Y6FeSb2 (P-62m, #189)
functional: r2SCAN+rVV10
DOS at the Fermi level (SOC included): 0.64 per eV per atom

BaOs2P2 (I4/mmm, #139)
functional: r2SCAN
DOS at the Fermi level (SOC included): 0.35 per eV per atom

Ag3BiO4 (P-43n, #218)
functional: r2SCAN
DOS at the Fermi level (SOC included): 0.47 per eV per atom

RhHfTe4 (P2/m, #10)
functional: r2SCAN+rVV10
DOS at the Fermi level (SOC included): 0.39 per eV per atom

Bi3AsTe3 (P21/m)
functional: r2SCAN+rVV10
DOS at the Fermi level (SOC included): 0.10 per eV per atom

PtRhSe4 (P2/m, #10)
functional: r2SCAN+rVV10
DOS at the Fermi level (SOC included): 0.25 per eV per atom

SrPu3Br8 (R-3m, #166)
functional: r2SCAN+rVV10
DOS at the Fermi level (SOC included): 0.35 per eV per atom

UCr6P4 (P-6m2, #187)
functional: r2SCAN
DOS at the Fermi level (SOC included): 0.46 per eV per atom

Hf2GaC (P63/mmc, #194)
functional: r2SCAN
DOS at the Fermi level (SOC included): 0.25 per eV per atom

HfZr4N4 (I4/m)
functional: r2SCAN
DOS at the Fermi level (SOC included): 0.45 per eV per atom
cohesive energy per atom with spin-orbit coupling (SOC): 7.02 eV per atom

Sn4SbSe7 (Cm, #8)
functional: r2SCAN+rVV10
DOS at the Fermi level (SOC included): 0.29 per eV per atom